Simulation summary

compound  symmetry  theory  result
HfNb2P  Cmcm  the Boltzmann equation for a metal (on r²SCAN's electron-phonon coupling, with PBEsol's spin-orbit correction)  conduction-electron mean free path at 300 K calculated with r2SCAN plus any correction for spin-orbit interaction 9.3 nm; intrinsic (phonon-limited) resistivity ρ at 300 K 21.61 μΩ-cm; line resistivity at 8 nm linewidth and 300 K (square cross-section, r2SCAN with any spin-orbit coupling correction) 39.1 μΩ-cm; r2SCAN Drude scattering time τ of electrons at 300 K, including any SOC correction 16.9 fs; ratio of worst-direction to best-direction resistivity in r2SCAN, after any SOC correction 1.41; r2SCAN electron-phonon resistivity at 300 K in the lowest-resistivity direction, including any SOC correction 17.79 μΩ-cm
LuPdGa2  Cmcm  the Boltzmann equation for a metal (on r²SCAN's electron-phonon coupling, with PBEsol's spin-orbit correction)  conduction-electron mean free path at 300 K calculated with r2SCAN plus any correction for spin-orbit interaction 8.1 nm; r2SCAN electron-phonon resistivity at 300 K, SOC-corrected where applicable 20.46 μΩ-cm; line resistivity at 8 nm linewidth and 300 K (square cross-section, r2SCAN with any spin-orbit coupling correction) 34.2 μΩ-cm; electron mean free time in the Drude model at 300 K 11.0 fs; ratio of worst-direction to best-direction resistivity in r2SCAN, after any SOC correction 1.16; r2SCAN electron-phonon resistivity at 300 K in the lowest-resistivity direction, including any SOC correction 19.05 μΩ-cm
Nb3Ga2  P4/mbm  phonons alone in r²SCAN, at 300 K  conduction-electron mean free path at 300 K calculated with r2SCAN plus any correction for spin-orbit interaction 10.2 nm; intrinsic (phonon-limited) resistivity ρ at 300 K 18.79 μΩ-cm
Li3Cu2Zn4  P-3m1  phonons alone in r²SCAN, at 300 K  conduction-electron mean free path at 300 K calculated with r2SCAN plus any correction for spin-orbit interaction 13.4 nm; r2SCAN electron-phonon resistivity at 300 K, SOC-corrected where applicable 7.12 μΩ-cm
W3Mo  Fm-3m  the Boltzmann equation for a metal (on r²SCAN's electron-phonon coupling, with PBEsol's spin-orbit correction)  conduction-electron mean free path at 300 K calculated with r2SCAN plus any correction for spin-orbit interaction 17.0 nm; intrinsic (phonon-limited) resistivity ρ at 300 K 6.57 μΩ-cm; line resistivity at 8 nm linewidth and 300 K (square cross-section, r2SCAN with any spin-orbit coupling correction) 20.5 μΩ-cm; r2SCAN Drude scattering time τ of electrons at 300 K, including any SOC correction 17.4 fs; ratio of worst-direction to best-direction resistivity in r2SCAN, after any SOC correction 1.00; r2SCAN electron-phonon resistivity at 300 K in the lowest-resistivity direction, including any SOC correction 6.57 μΩ-cm
CsCl-type RuSi  -  phonons alone in r²SCAN, at 300 K  conduction-electron mean free path at 300 K calculated with r2SCAN plus any correction for spin-orbit interaction 44.1 nm; r2SCAN electron-phonon resistivity at 300 K, SOC-corrected where applicable 4.55 μΩ-cm
MgZr3Zn4  I4/mmm  phonons alone in r²SCAN, at 300 K  conduction-electron mean free path at 300 K calculated with r2SCAN plus any correction for spin-orbit interaction 7.6 nm; r2SCAN electron-phonon resistivity at 300 K, SOC-corrected where applicable 35.86 μΩ-cm
LuHfN2  R-3m  the Boltzmann equation for a metal (on r²SCAN's electron-phonon coupling, with PBEsol's spin-orbit correction)  conduction-electron mean free path at 300 K calculated with r2SCAN plus any correction for spin-orbit interaction 9.5 nm; intrinsic (phonon-limited) resistivity ρ at 300 K 12.19 μΩ-cm; line resistivity at 8 nm linewidth and 300 K (square cross-section, r2SCAN with any spin-orbit coupling correction) 26.7 μΩ-cm; r2SCAN Drude scattering time τ of electrons at 300 K, including any SOC correction 9.0 fs; ratio of worst-direction to best-direction resistivity in r2SCAN, after any SOC correction 1.08; r2SCAN electron-phonon resistivity at 300 K in the lowest-resistivity direction, including any SOC correction 11.57 μΩ-cm
Hf6O  R-3  the Boltzmann equation for a metal (on r²SCAN's electron-phonon coupling, with PBEsol's spin-orbit correction)  conduction-electron mean free path at 300 K calculated with r2SCAN plus any correction for spin-orbit interaction 7.6 nm; r2SCAN electron-phonon resistivity at 300 K, SOC-corrected where applicable 61.81 μΩ-cm; line resistivity at 8 nm linewidth and 300 K (square cross-section, r2SCAN with any spin-orbit coupling correction) 77.2 μΩ-cm; electron mean free time in the Drude model at 300 K 19.3 fs; ratio of worst-direction to best-direction resistivity in r2SCAN, after any SOC correction 1.61; r2SCAN electron-phonon resistivity at 300 K in the lowest-resistivity direction, including any SOC correction 46.27 μΩ-cm
CdSn2As2  R-3m  the Boltzmann equation for a metal (on r²SCAN's electron-phonon coupling, with PBEsol's spin-orbit correction)  conduction-electron mean free path at 300 K calculated with r2SCAN plus any correction for spin-orbit interaction 8.7 nm; intrinsic (phonon-limited) resistivity ρ at 300 K 23.47 μΩ-cm; line resistivity at 8 nm linewidth and 300 K (square cross-section, r2SCAN with any spin-orbit coupling correction) 41.6 μΩ-cm; r2SCAN Drude scattering time τ of electrons at 300 K, including any SOC correction 8.6 fs; ratio of worst-direction to best-direction resistivity in r2SCAN, after any SOC correction 1.33; r2SCAN electron-phonon resistivity at 300 K in the lowest-resistivity direction, including any SOC correction 21.55 μΩ-cm
RhCu8  I4/mmm  phonons alone in r²SCAN, at 300 K  conduction-electron mean free path at 300 K calculated with r2SCAN plus any correction for spin-orbit interaction 21.5 nm; r2SCAN electron-phonon resistivity at 300 K, SOC-corrected where applicable 4.51 μΩ-cm
YPdZn  Pnma  phonons alone in r²SCAN, at 300 K  conduction-electron mean free path at 300 K calculated with r2SCAN plus any correction for spin-orbit interaction 6.6 nm; intrinsic (phonon-limited) resistivity ρ at 300 K 27.43 μΩ-cm
B2 ZrZn  -  phonons alone in r²SCAN, at 300 K  conduction-electron mean free path at 300 K calculated with r2SCAN plus any correction for spin-orbit interaction 20.3 nm; intrinsic (phonon-limited) resistivity ρ at 300 K 28.21 μΩ-cm
Ca2ScPt7P3  I-4m2  the Boltzmann equation for a metal (on r²SCAN's electron-phonon coupling, with PBEsol's spin-orbit correction)  conduction-electron mean free path at 300 K calculated with r2SCAN plus any correction for spin-orbit interaction 6.1 nm; intrinsic (phonon-limited) resistivity ρ at 300 K 62.27 μΩ-cm; line resistivity at 8 nm linewidth and 300 K (square cross-section, r2SCAN with any spin-orbit coupling correction) 71.8 μΩ-cm; r2SCAN Drude scattering time τ of electrons at 300 K, including any SOC correction 13.4 fs; ratio of worst-direction to best-direction resistivity in r2SCAN, after any SOC correction 3.31; r2SCAN electron-phonon resistivity at 300 K in the lowest-resistivity direction, including any SOC correction 47.78 μΩ-cm
Nb2InC MAX phase  -  phonons alone in r²SCAN, at 300 K  conduction-electron mean free path at 300 K calculated with r2SCAN plus any correction for spin-orbit interaction 6.5 nm; r2SCAN electron-phonon resistivity at 300 K, SOC-corrected where applicable 24.01 μΩ-cm
PdAuTl2  P-3m1  the Boltzmann equation for a metal (on r²SCAN's electron-phonon coupling, with PBEsol's spin-orbit correction)  conduction-electron mean free path at 300 K calculated with r2SCAN plus any correction for spin-orbit interaction 10.5 nm; r2SCAN electron-phonon resistivity at 300 K, SOC-corrected where applicable 12.61 μΩ-cm; line resistivity at 8 nm linewidth and 300 K (square cross-section, r2SCAN with any spin-orbit coupling correction) 21.0 μΩ-cm; electron mean free time in the Drude model at 300 K 9.7 fs; ratio of worst-direction to best-direction resistivity in r2SCAN, after any SOC correction 2.38; r2SCAN electron-phonon resistivity at 300 K in the lowest-resistivity direction, including any SOC correction 10.17 μΩ-cm